Simulation summary

- MgO (magnesium oxide), native oxygen interstitial, charge +1, spin 1/2, about C2h symmetry, nucleus: Mg with 6 O at 1.94 to 2.17 Å, 1.95 Å from the atom with the most spin, mean of 4 alike: r2SCAN on HSE06 geometries ²⁵Mg quadrupolar coupling constant CQ -9.14 MHz, Voronoi spin population of the atom -0.002 electrons